Computed values

HSE06 ΔSCF on r2SCAN geometries run on amorphous InGaZnO4 of low density (4.75 g/cm³), Ga atom (neighbours O at 1.83, 1.85 and 1.92 Å; H at 1.61 Å; nearest metal In at 2.90 Å; 1.61 Å from the defect) at interstitial H (charge -1; as H on metal; nearest metals Ga at 1.6 Å, In at 2.2 Å, Zn at 3.5 Å, Zn at 3.8 Å and In at 4.0 Å) (remark: not checked against measurements; a learned potential made the glass; usually not the lowest form at this charge; without the cell's charged background, about 0.2 eV higher per unit of positive charge) finished: core-level Ga 2p binding-energy shift (relative to its element's mean in the defect-free film) = -0.03 eV